Within DFT-r2SCAN, tetragonal ReSr2BaO6 (I4/m) is found to have a calculated E_g of 0.00 eV. Within DFT (LDA), the (100) surface of Y2Pd2Au (P4/mbm) (7.4 Å film) is found to have a calculated E_g of 0.00 eV. Within HISS, the (110) surface plane of monoclinic Rh2CrTe4 (C2/m) (11.3 Å film) is found to have a calculated E_g of 0.00 eV. Within DFT-HSE06, rhombohedral BiCaBa2O6 (R-3) is found to have a calculated E_g of 0.00 eV. Pb2CdSn2S5 (R-3m) was studied in HSE03, where its calculated E_g equals 0.52 eV. Within OFR2, monoclinic PtSnHfSe6 (Cm) is found to have a calculated E_g of 0.94 eV. TiSnGe2O8 (Immm) was studied in DFT (LDA), where its calculated E_g equals 1.68 eV. The (110) surface plane of monoclinic La2NSeF (C2/m) (15.1 Å film) was studied in DFT-r2SCAN, where its calculated E_g equals 2.41 eV. Within HISS, the (111) surface plane of cubic Mg2Ca6O (Fm-3m) (17.5 Å film) is found to have a calculated E_g of 0.00 eV. triclinic CdPb2O2BrCl (P-1) was studied in mTASK, where its calculated E_g equals 3.89 eV. A film, in (10-10) orientation, of Ag2LaLiP2 (about 15 Å thick (on the ordered crystal's own axes)) was studied in DFT-r2SCAN, where its calculated E_g equals 0.26 eV. Within HSE03, the (110) surface plane of cubic FeRuZrSc (F-43m) (11.1 Å film) is found to have a calculated E_g of 0.00 eV. The (010) surface of HfCo6Zn5 (Cmmm) (6.1 Å film) was studied in DFT-HSE06, where its calculated E_g equals 0.00 eV. The (101) surface of MnAu4Ag (P4/mmm) (9.4 Å film) was studied in r²SCAN+rVV10 (remark: not the ground state), where its calculated E_g equals 0.00 eV. Within r²SCAN+SOC, the (100) surface plane of tetragonal RhIrBaP2 (I-4m2) (7.8 Å film) is found to have a calculated E_g of 0.00 eV. A 2D sheet of monoclinic SnZrS2Te2 (Pm) (1 layer) was studied in HSE06+D3(BJ), where its calculated E_g equals 0.00 eV.